Simulation summary

Task: estimate the HSE06 on r2SCAN geometries result for an O atom (bonded to 1 In and 2 Ga; 3.97 Å from the defect) at an O vacancy (charge 0; the missing O was bonded to 1 In and 2 Ga; nearest metals In at 1.4 Å, Ga at 1.8 Å, Ga at 2.3 Å, In at 3.5 Å and In at 3.5 Å) in amorphous In-Ga-Zn oxide (In:Ga:Zn = 3:1:1) (remark: such values missed their lab check; a learned potential made the glass; it may ionize in a larger cell).
Answer: NQCC C_Q for ¹⁷O 4.24 MHz

Q: What does r²SCAN give for H_i diffusion in HfB2 [P6/mmm, No. 191] (rate-limiting transition state for 3D diffusion, H adjacent to 2 B)?
A: The partial charge on hydrogen from Bader analysis is -0.82 e and the H Bader volume is 3.8 Å³.

Task: estimate the transition-state theory on rev-vdW-DF2//r2SCAN+rVV10 result for the ligand transfer F* + SiBr4 → Br* + SiFBr3, which hands Br to a top Al atom (originally bonded to 2 O and 2 F) on F-covered amorphous Al2O3 (7.2 F atoms/nm²) (cell area 1.11 nm²) (remark: r2SCAN+rVV10 missed its lab check on barriers; one patch of a glass that a learned potential made; the surface is metastable, as it has a lower form).
Answer: log10 of the rate per empty site in s⁻¹ for gas-phase reactant at 1 Torr crossing the barrier at 150 °C -2.4, log10 of the rate per empty site in s⁻¹ for gas-phase reactant at 1 Torr crossing the barrier at 250 °C -1.9, log10 of the rate per empty site in s⁻¹ for gas-phase reactant at 1 Torr crossing the barrier at 350 °C -1.5, log10 of the rate constant (s⁻¹) from the adsorbed state at 150 °C 3.7, log10 of the rate constant (s⁻¹) from the adsorbed state at 250 °C 5.2 and log10 of the rate constant (s⁻¹) from the adsorbed state at 350 °C 6.3

Task: estimate the r2SCAN+rVV10 result for the etch step (*GeH)(*Si)2Si(OH) + HBr(g) → (*GeH)(*Si)2SiBr + H2O(g) (HBr replacing OH) on Si0.5Ge0.5(100) with Si–OH and Ge–H on every dimer, alternating between the two sides of the row (initial coordination shell of Si: O at 1.66 Å, two Si at 2.35 and 2.36 Å, Ge at 2.47 Å, rupture of the 1.66 Å bond, supercell area 1.22 nm²) (remark: one random arrangement of the alloy).
Answer: final-state length of the newly formed Si–Br bond 2.26 Å

Task: estimate the HSE result for Al replacing Mo in orthorhombic MoO3 (remark: this charge state isn't settled).
Answer: closest aluminum–oxygen distance, charge state +1 1.73 Å, off-center distance of the Al dopant, charge state +1 0.94 Å, closest aluminum–oxygen distance, charge state 0 1.82 Å, off-center distance of the Al dopant, charge state 0 0.61 Å, closest aluminum–oxygen distance, charge state -1 1.76 Å and off-center distance of the Al dopant, charge state -1 0.45 Å

Task: estimate the G0W0@ωB97X-D3(BJ)//ωB97X-D3(BJ) result for gaseous CoCl2(PMe3) (name: dichloro(trimethylphosphine)cobalt) (remark: not checked against measurements).
Answer: vertical ionization energy from occupied level 7 (counted from the HOMO, degenerate levels as one) 10.8 eV, vertical ionization energy from occupied level 8 (counted from the HOMO, degenerate levels as one) 10.9 eV, vertical ionization energy from occupied level 9 (counted from the HOMO, degenerate levels as one) 11.0 eV, vertical ionization energy from occupied level 10 (counted from the HOMO, degenerate levels as one) 11.0 eV, vertical ionization energy from occupied level 11 (counted from the HOMO, degenerate levels as one) 11.2 eV and vertical ionization energy from occupied level 12 (counted from the HOMO, degenerate levels as one) 11.4 eV

Q: What does optB88-vdW//rev-vdW-DF2 give for Ni(iPr-amd)2 adsorbed on Al/Ni-terminated NiAl(110) precovered with 4.9 C2H5 per nm² (1.64 nm² cell, iPr-amd: N,N'-diisopropylacetamidinate) (remark: the same calculation in rev-vdW-DF2 missed its lab check on clean surfaces; it binds differently on the clean surface)?
A: The change in adsorbate binding energy from the clean surface (positive = weakened, negative = strengthened) is 1.02 eV.

Task: estimate the r²SCAN result for an In atom (bonded to 5 O; 3.98 Å from the defect) at interstitial H (charge -1; as H on metal; nearest metals In at 1.8 Å, In at 2.2 Å, Ga at 3.0 Å, Zn at 3.6 Å and In at 3.7 Å) in a-In–Ga–Zn–O with cation ratio In:Ga:Zn = 3:2:1 (remark: not checked against measurements; a learned potential made the glass; usually not the lowest form at this charge; includes a lasting rearrangement of the glass; without the cell's charged background, about 0.2 eV higher per unit of positive charge; with the core hole its sign may differ).
Answer: initial-state In 1s core-level shift (CLS) from the mean In binding energy in the defect-free film 0.04 eV and ΔEB(In 1s, initial state) with respect to the same site in the defect-free cell 0.09 eV

Q: What does PBEsol on rescaled r2SCAN geometries give for cleavage along a (100) plane doped with Sn at Mo sites in Mo [Im-3m, No. 229] (tin sheet concentration 2.52/nm², equivalent to 1 in every 4 primitive planar cells, neutral supercell, split at an interlayer distance of 1.58 Å) (remark: the same calculation in r2SCAN missed its lab check; may be of another magnetic state)?
A: The relaxed ΔW_sep per Sn atom (bulk-to-surface E_seg, negative if embrittling) is -2.93 eV and the relaxed (W_sep − W_sep,pure)/W_sep,pure is -16.9 %.

Q: What does PBEsol ΔSCF on HSE06 geometries give for an O atom (bonded to 1 H at 1.02 Å, 1 Si at 1.75 Å and 1 Al at 1.85 Å; bonded to the added H; 0.5 Å into the amorphous SiO2 from the interface) at interstitial H (charge +1; 0.1 Å into the amorphous Al2O3 from the interface) in a stack of amorphous SiO2 capped with amorphous Al2O3 (remark: atoms' shifts narrowly missed their lab check; one small model of the interface; includes a wider rearrangement of the stack)?
A: The defect-induced shift in the O 1s binding energy of the same atom is 2.25 eV, the initial-state O 1s binding energy shift relative to the same atom in the defect-free structure is 2.14 eV and the core-hole screening contribution to the O 1s shift with respect to the same atom in the absence of the defect is 0.11 eV.

Q: What does a mean-field microkinetic model on optB88-vdW//rev-vdW-DF2 (worse than guessing on published processes) give for thermal ALD of platinum on a Pt(111) surface from Pt(CH3)2(cod) (cod = 1,5-cyclooctadiene) followed by O2 and then CH3OH (doses: 10 Pa for 2 s then 100 Pa for 10 s then 100 Pa for 10 s, with 5 s purges, cod: 1,5-cyclooctadiene) (remark: this model missed its lab check; depends on steps whose barriers are unknown; the precursor already loosens a ligand as it lands; the model has no sink for the precursor's carbon, so any that stays limits growth; self-limited growth)?
A: The net Pt GPC at 300 °C is 3.0 atoms/nm² and the net Pt GPC at 400 °C is 2.7 atoms/nm².

Q: What does GGA-PBEsol give for a freestanding (0001) thin film (t = 1.19 nm) of Co [P63/mmc, No. 194] (slab of 6 atomic layers, ordered F adlayer (9.6 atoms/nm²) on the top surface, 300 K, transport along [11-20]) (remark: not checked against measurements)?
A: The ballistic electrical conductance per unit width with a rigid -0.2 eV shift of the Fermi level is 13.2 G₀/nm, the ballistic electrical conductance per unit width with a rigid -0.1 eV shift of the Fermi level is 13.6 G₀/nm, the ballistic electrical conductance per unit width with a rigid +0.1 eV shift of the Fermi level is 14.6 G₀/nm and the ballistic electrical conductance per unit width with a rigid +0.2 eV shift of the Fermi level is 15.3 G₀/nm.

Q: What does HSE give for As on Ga's site next to Ga on As's site in zinc-blende GaAs [F-43m] (charge -1, spin 1/2, about C3v symmetry, nucleus: As with 1 Ga at 2.49 Å and 3 As at 2.52 to 2.53 Å, part of the defect, 2.52 Å from the atom with the most spin) (remark: this charge is never the stable one)?
A: The quadrupole coupling constant e²qQ/h of ⁷⁵As is -186 MHz, the η is 0.00, the N↑ − N↓ in the atom's Voronoi cell is 0.150 electrons, the spin-up minus spin-down s occupation in the atom's PAW sphere is 0.084 electrons, the local p-channel spin population (PAW-sphere projection) is 0.030 electrons and the d-projected spin magnetization within the atom's PAW sphere is 0.002 electrons.

Task: estimate the r2SCAN+rVV10 result for the reaction O-H* + InCp → O-In* + CpH (first ligand exchange) on hydroxylated wurtzite ZnO(0001), with 5.6 bridging OH per nm² (1.08 nm² cell) (remark: this method missed its lab check on barriers; the polar slab has an unscreened field).
Answer: Ea from the adsorbed state 1.20 eV, ΔETS with reactants at infinite separation as reference -0.20 eV, barrier for the back reaction of the adsorbed products 0.29 eV and Ea,overall incl. desorption (largest energy increase from any state to a later one) 1.43 eV

Q: What does r2SCAN molecular dynamics give for one impact of a neutral 50 eV Kr atom on adsorbate-free buckled-dimer Si(100)-p(2×2) surface (normally incident on a substrate at 0 K, aimed 0.1 Å off the outermost silicon atom, along a line 0.10 Å from top-layer silicon and 1.82 Å from silicon 1.4 Å beneath the top, depths from the outermost substrate atom, negative on the vacuum side) (remark: one trajectory, not a mean)?
A: The net potential-energy increase ΔEp after 36.1 fs is 6.02 eV, the net potential-energy increase ΔEp after 49.1 fs is 16.85 eV, the net potential-energy increase ΔEp after 118.4 fs is 30.46 eV, the net potential-energy increase ΔEp after 241.8 fs is 25.28 eV, the net potential-energy increase ΔEp after 367.8 fs is 22.12 eV and the net potential-energy increase ΔEp after 535.8 fs is 19.46 eV.

Q: What does r2SCAN molecular dynamics give for the recoil ejection of MgF from the surface of initially bare MgO(100), then modified (O replaced by 2 F: 8.5 per nm²) (kick along the outward normal to the group MgF as a whole with ligands that it shared with its neighbours, which has 3 Mg-F, 1 Mg-O and 1 F-Mg bonds to the surface and whose Mg is outermost, 1.41 nm² cell at 0 K, one trajectory after a recoil of 9.7 eV)?
A: The net potential-energy increase ΔEp after 99.52 fs is 6.12 eV.

Q: What does ωB97M-V//ωB97X-D3(BJ) give for the gas-phase dissociative ionization e⁻ + Mn(SiH3)(CO)4 → Mn(CO)4 + SiH3⁺ + 2 e⁻ (remark: not checked against measurements; a ground state's spin is unsure)?
A: The minimum energy thermochemically required for the reaction at 0 K is 10.64 eV.

Task: estimate the transition-state theory on r2SCAN+rVV10 result for a single Cr adatom at a B step (with a triangular microfacet) of Ir(111) (remark: this method missed its lab check on barriers; the search for paths was incomplete; a saddle lies slightly off the traced path; only a scale, as the barrier is under 3 kT).
Answer: terrace hopping rate per path at 400 °C 1.5e+11 s⁻¹

Q: What does PBEsol ΔSCF on r2SCAN+rVV10 geometries give for a Ta atom (in C6H18N3Ta; bonded to 3 N, and to 2 O of the surface) of the adsorbed product of the step O-H* + O-Ta(NMe2)4* → (O)2Ta(NMe2)3* + HNMe2 (earlier: Ta(NMe2)5 binds at O-H and loses NMe2 as HNMe2) on a-SiO2 (4.1 OH/nm²) (at a coverage of 0.69/nm²) (remark: its lab check passed, but had no case like this; one small patch, and a learned potential made the glass; the surface is metastable, as it has a lower form; its calibration, in a metal, may not carry over; the product may have lower forms; less sure for a transition metal in a compound)?
A: The Ta 4f7/2 binding energy (referenced to the vacuum level of the adsorbate-free surface, calibrated to one measured line) is 30.03 eV.

Task: estimate the HSE result for an ordinary Ge-Ge bond near the interface between GeO2 and Ge(001) (model 2) (0.3 Å into the Ge from interface 1, at a site bonded to 3 Ge + 1 O) (remark: one site in one model; one charge is only metastable; this method missed its lab check).
Answer: thermodynamic transition level ε(+2/0) relative to the Ge valence band maximum -0.91 eV, trap depth below the Ge conduction band, +2/0 transition 1.57 eV, defect level (+2/0) above EV of a-GeO2 2.32 eV and separation between the amorphous GeO2 conduction-band edge and the +2/0 trap level, EC − Et 2.86 eV

Task: estimate the r²SCAN result for C on P's site next to a vacancy of P in zinc-blende InP [F-43m] (charge 0).
Answer: QTAIM charge of a single In atom 1.6 Å away from the defect centre 0.82 e, QTAIM charge of a single In atom 3.0 Å away from the defect centre 0.90 e, Bader charge of one In atom 3.1 Å from the defect center (lower value of the 2 types at that distance) 0.56 e, partial charge q from Bader analysis of one In atom 3.1 Å away from the defect center, the higher in signed value of 2 types there 0.90 e, QTAIM charge of a single P atom 3.4 Å away from the defect centre -0.82 e and QTAIM charge of a single In atom 3.5 Å away from the defect centre 0.72 e

Task: estimate the HSE result for Y on Ga's site in Ga7AlAs8 [F-43m] (an ordered alloy, on the 24g site with 4 As neighbours at a mean 2.46 Å).
Answer: closest yttrium–arsenic distance, charge state 0 2.68 Å and off-center distance of the Y dopant, charge state 0 0.13 Å

Task: estimate the r2SCAN+rVV10 result for the reaction NH3(g) → NH2* + H* (dissociative adsorption; NH2 goes to the Ga atom and H to the N atom) at two bonded surface atoms (bare Ga and bare N) on clean GaN(10-10) surface with one substitutional silicon atom at the nearest like top-layer site not directly bonded to the reacting site (surface supercell of 1.32 nm²).
Answer: difference in zero-point energy between the transition state and the separated reactants -0.02 eV and ZPE(product) − ZPE(separated reactants) 0.08 eV

Q: What does r²SCAN give for extra O atom at an interstitial site near the SiO2/Si3N4 interface (d = 1.4 Å from interface 2 into a-Si3N4, bonding: 2 Si (q = +2), 2 Si (q = -2)) (remark: one site in one model; one charge is only metastable; the glass itself may hold the carrier; includes a wider rearrangement of the stack; the defect moves or rebonds away from this site; not converged with the cell's size; its depth differs with its charge; the same calculation in HSE06 missed its lab check)?
A: The defect level (+2/+1) above EV of a-Si3N4 is -0.42 eV.

Q: What does LAK on r2SCAN geometries give for an O atom (bonded to 3 In and 1 Zn; to 2 In and 2 Zn without the defect; 3.73 Å from the defect) at an O vacancy (charge +2; the missing O was bonded to 1 In, 1 Ga and 1 Zn; nearest metals Ga at 1.8 Å, Zn at 2.1 Å, In at 2.4 Å, Zn at 3.3 Å and In at 3.4 Å) in a-In–Ga–Zn–O with cation ratio In:Ga:Zn = 5:1:3 (remark: such values missed their lab check; a learned potential made the glass)?
A: The NQCC C_Q for ¹⁷O is -1.77 MHz.

Task: estimate the r²SCAN result for Co interstitial in a-HfAl2O5 (in charge state 0, mean value across supercells) (remark: a learned potential made the glass).
Answer: Bader charge of Co at the start of migration 0.36 e, total spin moment at the initial state (IS) of the hop 1 Bohr magnetons, Co nearest-neighbor distance before migration 1.98 Å and strain energy of the glass in the initial state of migration 0.58 eV

Task: estimate the RPBE on rescaled r2SCAN geometries result for a freestanding (111) thin film (t = 1.19 nm) of Au [Fm-3m, No. 225] (slab of 5 atomic layers, ordered F adlayer (6.8 atoms/nm²) on the top surface, 300 K, transport along [10-1]) (remark: not checked against measurements).
Answer: ballistic conductance per unit width 10.0 G₀/nm, specific ballistic conductance Gb/A 0.640 ×10¹⁵ S/m², ratio of ballistic conductance per cross-sectional area to that of the bulk 0.733, σ/σ_bulk in the constant relaxation time approximation with τ = τ_bulk 0.570 and G_bal/G_bal,clean along the same crystal direction 0.711

Q: What does LC-ωPBE-D3(BJ)/SMD//B3LYP-D4 with no outer waters give for the aqueous conversion of [Ce(C6H5O7)(OH)(H2O)4]⁻ (distorted dodecahedral, doublet, ligand bound by 1 alcohol OH and 2 carboxyl O, protonated at coordinated alcohol O) to [Ce(C6H5O7)(OH)(H2O)3]⁻ (pentagonal bipyramidal, doublet, ligand bound by 1 alcohol OH and 2 carboxyl O, protonated at coordinated alcohol O) (balanced by liquid water; ligand, in any protonation state: citrate) (remark: not checked against measurements)?
A: The change in standard Gibbs free energy at 25 °C is -12.1 kJ mol⁻¹.

Q: What does PBEsol on r2SCAN+rVV10 geometries give for a free-standing (-111) slab of monoclinic (P21/c) Hf0.5Zr0.5O2 with 6 cation layers (Hf and Zr in alternate planes, with 2 H2O taken up on each face, doped with 1 Sr for Hf and 1 O vacancy per 44 Å² cell, dopants in the second cation layer at the face with the higher vacuum level before doping) (remark: not checked against measurements; sensitive to the arrangement of H)?
A: The change in the vacuum-level step ΔE_vac due to doping (high-E_vac minus low-E_vac surface, labeled before doping) is -0.57 eV.

Q: What does ωB97M-V//ωB97X-D3(BJ) give for the gas-phase dissociation PMe2(NiPr2) → PMe(NiPr2) + CH3 (remark: not checked against measurements)?
A: The BDE(0 K) is 3.05 eV.

Q: What does HSE06 on r2SCAN geometries give for an In atom (bonded to 5 O; 2.65 Å from the defect) at an O vacancy holding one H (charge -1; as H on metal; the missing O was bonded to 1 In, 1 Ga and 2 Zn; nearest metals Zn at 1.6 Å, Ga at 1.7 Å, Zn at 2.0 Å, In at 2.6 Å and Zn at 3.2 Å) in a-In–Ga–Zn–O with cation ratio In:Ga:Zn = 4:2:3 (remark: such values missed their lab check, which had only other elements; a learned potential made the glass; it may ionize in a larger cell; metals trap two of the electrons, and in HSE06 such forms are almost never as stable as charge +1)?
A: The quadrupole coupling constant C_Q of ¹¹⁵In is 200 MHz.

Task: estimate the DD-PBE0 on HSE06 geometries result for an In-vacancy complex in Ge (at the measured lattice, charge 0, spin 1/2, about C2h symmetry, nucleus: Ge with 3 Ge at 2.45 to 2.49 Å and 1 In at 2.90 Å, 3.8 Å from the atom with the most spin, mean of 4 alike) (remark: probably depends on the cell's size; sensitive to the k-mesh; rough, as it's sensitive to the k-mesh; the isotropic part lacks core polarization).
Answer: isotropic ⁷³Ge hyperfine constant -3.77 MHz and anisotropic ⁷³Ge hyperfine coupling constant b (A∥ = a + 2b) -0.85 MHz